{"formula": "Cl loss from SiCl3I* to give SiCl2I* and Cl* on the Si-terminated (210) facet of TiSi (axis convention b < c < a)", "xc": "RPBE//rev-vdW-DF2", "remark": "DFT didn't follow the whole path", "forward activation barrier from the adsorbed reactant [eV]": 0.54, "TS energy vs. gas-phase reactant [eV]": 0.55}
{"formula": "dissociation of adsorbed SiH into adsorbed H and Si on Rh(111) with 7.0 preadsorbed SiCl per nm²", "case": "1.01 nm² surface supercell", "xc": "RPBE//rev-vdW-DF2", "remark": "the barrier may be too high, as the path starts above the reactants' lowest state; the layer rearranges into a higher form than its reference, and a lower one may exist", "forward activation barrier from the adsorbed reactant [eV]": 1.05, "Ea,rev (from separately adsorbed products) [eV]": 0.84}
{"formula": "loss of one N(CH3)2 ligand from Al(N(CH3)2)2Cl* to form Al(N(CH3)2)Cl* and N(CH3)2* on aluminum-terminated RuAl(100)", "xc": "r2SCAN+rVV10//rev-vdW-DF2", "remark": "the same calculation in rev-vdW-DF2 missed its lab check", "forward activation barrier from the adsorbed reactant [eV]": 1.16, "TS energy vs. gas-phase reactant [eV]": -2.21}
{"formula": "the reaction cyclo[C(CH3)CH2CH2CH2CH2]* → cyclo[C(CH3)CH2CH2CH2CH]* + H* on Ru(0001)", "xc": "RPBE//rev-vdW-DF2", "forward activation barrier from the adsorbed reactant [eV]": 0.26}
{"formula": "H-transfer step from adsorbed CH3N(CH3)CHCHN(CH3)CH3 to the Co(0001) surface, CH3N(CH3)CHCHN(CH3)CH3* → CH3N(CH3)CHCN(CH3)CH3* + H*", "xc": "r2SCAN+rVV10//rev-vdW-DF2", "remark": "the same calculation in rev-vdW-DF2 missed its lab check", "forward activation barrier from the adsorbed reactant [eV]": 0.50, "TS energy vs. gas-phase reactant [eV]": -1.71}
{"formula": "scission of Al(C2H5)I* into Al(C2H5)* and I* on γ-TiAl(110) terminated by Al", "xc": "rev-vdW-DF2", "remark": "this method missed its lab check", "forward activation barrier from the adsorbed reactant [eV]": 0.03}
{"formula": "reaction Ti(N(CH3)2)(Cp)* → Ti(Cp)* + N(CH3)2* on Si/Ti-terminated C54-TiSi2(131) (axes a < b < c)", "xc": "RPBE//rev-vdW-DF2", "forward activation barrier from the adsorbed reactant [eV]": 1.18}
{"formula": "the reaction AlCl2I* → AlClI* + Cl* on Al-terminated Al3Ti(110)", "xc": "rev-vdW-DF2", "remark": "this method missed its lab check", "forward activation barrier from the adsorbed reactant [eV]": 0.20, "TS energy vs. gas-phase reactant [eV]": -2.00}
{"formula": "SiHCl2* → SiHCl* + Cl* on Ni/Si-terminated NiSi(111)", "xc": "r2SCAN+rVV10//rev-vdW-DF2", "remark": "the same calculation in rev-vdW-DF2 missed its lab check", "forward activation barrier from the adsorbed reactant [eV]": 0.27}
{"formula": "CCC(C)O* dissociation into CCO* and C2* on Mo(321)", "xc": "optB88-vdW//rev-vdW-DF2", "remark": "the same calculation in rev-vdW-DF2 missed its lab check", "forward activation barrier from the adsorbed reactant [eV]": 0.28}
{"formula": "CH2CH* → C2H2* + H* on the Mo/Si-terminated (110) surface of tetragonal MoSi2", "xc": "rev-vdW-DF2", "remark": "this method missed its lab check", "forward activation barrier from the adsorbed reactant [eV]": 0.29}
{"formula": "AlH(CH3)I(a) → AlHI(a) + CH3(a) at the Al-terminated Al3Ta(110) surface", "xc": "rev-vdW-DF2", "remark": "this method missed its lab check; the saddle has no imaginary mode on a rigid slab", "forward activation barrier from the adsorbed reactant [eV]": 0.86, "TS energy vs. gas-phase reactant [eV]": -1.28}
{"formula": "formation of CH2C(C)CH2* and H* from CH2C(CH)CH2* on the Mo/N-terminated β-Mo2N(001) slab", "xc": "r2SCAN+rVV10//rev-vdW-DF2", "remark": "the same calculation in rev-vdW-DF2 missed its lab check; the program warned about an electronic state", "forward activation barrier from the adsorbed reactant [eV]": 0.20}
{"formula": "the reaction CH3CH* → CH3* + CH* on Si-terminated tetragonal WSi2(112)", "xc": "optB88-vdW//rev-vdW-DF2", "remark": "the same calculation in rev-vdW-DF2 missed its lab check; the surface itself rearranges", "forward activation barrier from the adsorbed reactant [eV]": 1.86}
{"formula": "dissociation of adsorbed SiF2N(CH3)2 into adsorbed SiFN(CH3)2 and an adsorbed F atom on Si-terminated PtSi(011) (axes b < a < c)", "xc": "optB88-vdW//rev-vdW-DF2", "remark": "the same calculation in rev-vdW-DF2 missed its lab check", "forward activation barrier from the adsorbed reactant [eV]": 1.00}
{"formula": "SiH2CH2CHCH2* → CH2CHCH2* + SiH2* on Co/Si-terminated CoSi(100)", "xc": "optB88-vdW//rev-vdW-DF2", "remark": "the same calculation in rev-vdW-DF2 missed its lab check", "forward activation barrier from the adsorbed reactant [eV]": 1.01}
{"formula": "dissociation of adsorbed SiF3 into adsorbed SiF2 and an adsorbed F atom on Si-terminated IrSi(011) (axes b < a < c)", "xc": "rev-vdW-DF2", "remark": "this method missed its lab check", "forward activation barrier from the adsorbed reactant [eV]": 0.18}
{"formula": "the reaction BHOH* → BH* + OH* on W(110)", "xc": "optB88-vdW//rev-vdW-DF2", "remark": "the same calculation in rev-vdW-DF2 missed its lab check", "forward activation barrier from the adsorbed reactant [eV]": 0.91}
{"formula": "elementary step SiH2CH3* + * → SiHCH3* + H* on TaSi2(10-12) with Si termination", "xc": "RPBE//rev-vdW-DF2", "remark": "further bonds break past the saddle", "forward activation barrier from the adsorbed reactant [eV]": 0.07}
{"formula": "the reaction cyclo[CH2CH2CH2CHCH]* → cyclo[CH2CH2CHCHCH]* + H* on Ru/Si-terminated CsCl-type RuSi(110)", "xc": "r2SCAN+rVV10//rev-vdW-DF2", "remark": "the same calculation in rev-vdW-DF2 missed its lab check", "forward activation barrier from the adsorbed reactant [eV]": 1.01, "TS energy vs. gas-phase reactant [eV]": -0.16}
{"formula": "H transfer to the surface, SiHOC(CH3)(CHC(CH3)(O))* → SiOC(CH3)(CHC(CH3)(O))* + H*, on Si-terminated CoSi2(111)", "xc": "rev-vdW-DF2", "remark": "this method missed its lab check", "forward activation barrier from the adsorbed reactant [eV]": 1.04}
{"formula": "the reaction Hf(NH)Br2* → Hf(NH)Br* + Br* on Hf/N-terminated HfN(100)", "xc": "r2SCAN+rVV10//rev-vdW-DF2", "remark": "the same calculation in rev-vdW-DF2 missed its lab check; the program warned about an electronic state", "forward activation barrier from the adsorbed reactant [eV]": 0.34}
{"formula": "reaction Ir(CH3CH(CH2)CH3)F5* → Ir(CH3C(CH2)CH3)F5* + H* on Al/Ir-terminated IrAl(110)", "xc": "RPBE//rev-vdW-DF2", "remark": "a bond is so stretched that an adsorbate may be little more than its pieces", "forward activation barrier from the adsorbed reactant [eV]": 0.72}
{"formula": "elementary step AlCl3* → AlCl2* + Cl* over Al/Ni-terminated NiAl(110) with 12.8 Al adatoms per nm²", "case": "0.94 nm² surface supercell", "xc": "optB88-vdW//rev-vdW-DF2", "remark": "the same calculation in rev-vdW-DF2 missed its lab check on clean surfaces' barriers; the barrier may be too high, as the path starts above the reactants' lowest state; the surface itself rearranges", "forward activation barrier from the adsorbed reactant [eV]": 0.55, "TS energy vs. gas-phase reactant [eV]": -1.17, "transition-state destabilisation relative to the clean surface, both energies referenced to the gas (positive = less stable) [eV]": 0.16}
{"formula": "O-transfer step from adsorbed CH3CO to the Cu(111) surface, CH3CO* → CH3C* + O*", "xc": "r2SCAN+rVV10//rev-vdW-DF2", "remark": "the same calculation in rev-vdW-DF2 missed its lab check", "forward activation barrier from the adsorbed reactant [eV]": 1.58}
{"formula": "H-transfer step from adsorbed CH3N(CH2)CH2CH(CH3)O to the Ni(111) surface, CH3N(CH2)CH2CH(CH3)O* → CH3N(CH)CH2CH(CH3)O* + H*", "xc": "optB88-vdW//rev-vdW-DF2", "remark": "the same calculation in rev-vdW-DF2 missed its lab check", "forward activation barrier from the adsorbed reactant [eV]": 0.73}
{"formula": "reaction Ni(cyclo[CCHCHCHCH])(NO)* → Ni(NO)* + cyclo[CCHCHCHCH]* on Ni-terminated δ-Ni2Si(100) (axes b < a < c)", "xc": "RPBE//rev-vdW-DF2", "forward activation barrier from the adsorbed reactant [eV]": 0.57}
{"formula": "CH2CHCHC* → CHCHCHC* + H* on Al/Sc-terminated Al3Sc(111)", "xc": "rev-vdW-DF2", "remark": "this method missed its lab check", "forward activation barrier from the adsorbed reactant [eV]": 0.88}
{"formula": "the reaction C2H5* → C2H4* + H* on Si-terminated NiSi2(111)", "xc": "RPBE//rev-vdW-DF2", "forward activation barrier from the adsorbed reactant [eV]": 1.77}
{"formula": "H atom transfer from adsorbed HCN to the Al-terminated θ-CuAl2(001) surface, leaving CN*", "xc": "RPBE//rev-vdW-DF2", "remark": "the surface itself rearranges", "forward activation barrier from the adsorbed reactant [eV]": 0.95, "TS energy vs. gas-phase reactant [eV]": -0.15}
{"formula": "SiHF3* → SiF3* + H* on Si/Ti-terminated Ti5Si3(0001)", "xc": "rev-vdW-DF2", "remark": "this method missed its lab check; the program warned about an electronic state; the barrier may be too low, as DFT didn't follow the whole path; it probably has a faster way to split", "forward activation barrier from the adsorbed reactant [eV]": 0.33, "TS energy vs. gas-phase reactant [eV]": -1.56}
{"formula": "the reaction Al(N(CH3)2)(Me-amd)* → Al(Me-amd)* + N(CH3)2* on Al/Rh-terminated RhAl(110)", "case": "Me-amd: N,N'-dimethylacetamidinate", "xc": "rev-vdW-DF2", "remark": "this method missed its lab check", "forward activation barrier from the adsorbed reactant [eV]": 0.84}